According to r²SCAN, sodium-doped Cu$_2$O with a dopant concentration of 10^17.1 cm⁻³, grown at 1000 °C and anion share 0.62 has an acceptor binding energy of 0.145 eV and a log10 of the compensating charge concentration in cm⁻³ of 16.81.